DFT results

crystal	symmetry	system	experiment	functional	remark	result
GaSb	-	-	a = 6.095 Å (298 K), density = 5.61 g/cm³ (cubic)	DFT (PBEsol)	-	cell parameter a 6.112 Å; density 5.571 g/cc; nearest-neighbor distance averaged over all atoms 2.646 Å; average bond length from Sb to its 4 closest atoms 2.646 Å
AlInGa2N2As2	Pmm2	2/2 SL	-	DFT (PBEsol)	-	average volume per atom 17.3 Å^3/atom
Co2Sb2PS	Pm	-	-	DFT-LDA	-	DOS near EF (about ±0.4 eV) 0.303 states/eV per atom
Cs2AgAuO2	C2/m	1/1 SL	-	SevenNet-0 (machine-learned potential)	-	Debye characteristic temperature from elastic data 102.3 K
NbWS3Te	P3m1	1 + 1 superlattice	-	DFT-LDA	doubtful	DOS near EF (about ±0.4 eV) 0.511 states/eV per atom
In2Te3	-	sheet, bilayer, one layer rotated by 180°, Te directly above Te	-	LDA (VWN)	-	DOS near EF (about ±0.2 eV) 0.467 states/eV per atom
In2S3	-	sheet	-	HSEsol	-	conduction band minimum below the vacuum level 5.74 eV
LiAgGa2O4	P3m1	2/2 SL	-	DFT (PBEsol)	-	density 5.510 g/cc; nearest-neighbor distance averaged over all atoms 1.886 Å; cell parameter a 3.127 Å; unit cell dimension c 22.65 Å; average bond length from Ag to its 4 closest atoms 2.287 Å; average bond length from Li to its 4 closest atoms 1.938 Å
HCdOCl	P63mc	-	-	r2SCAN meta-GGA	-	CBM effective mass 0.33 m0
CuCoNiGe2	Pm	4/4 SL	-	DFT (PBE)	-	average volume per atom 13.1 Å^3/atom
GeC	-	sheet, two layers, turned 180°, C over Ge	-	rev-vdW-DF2	-	adhesion energy between the two layers 0.307 J/m2
CuAu-ordered InGaSb2	P-4m2	1/1 SL	-	DFT (PBE)	doubtful	Debye characteristic temperature from elastic data 202.2 K
Mo4S4Se3Te	Pm	-	-	GFN1-xTB (tight binding)	doubtful: it relaxed to a cell whose proportions differ from the given one's by over 8%	CBM effective mass 0.92 m0
cubic SrCl2	-	-	formation enthalpy = -828.4 kJ/mol (298 K)	DFT (PBE)	-	ΔEf -2.54 eV/atom
Cu4CoNiSn2	Amm2	1/1 SL	-	DFT (PBE)	-	average volume per atom 13.9 Å^3/atom
HfCoNi	P-4m2	2/2 SL	-	DFT (PBE)	-	density 12.00 g/cc; nearest-neighbor distance averaged over all atoms 2.560 Å; cell parameter a 4.870 Å; unit cell dimension c 6.910 Å; average bond length from Ni to its 6 closest atoms 2.444 Å; average bond length from Co to its 6 closest atoms 2.431 Å